When F-43m SiC(110) on I4/mmm Ba2ZrO4(001) is calculated with r²SCAN+rVV10, the interfacial work of separation is 1.38 J/m², the minimum distance across the interface d_min is 1.72 Å and the interfacial dipole shift is 4.66 eV. When HfSe3(001) with an Y6WO12(10-11) overlayer is calculated with r²SCAN+rVV10, the interfacial work of separation is 0.405 J/m², the minimum distance across the interface d_min is 2.86 Å and the interfacial dipole shift is 0.121 eV.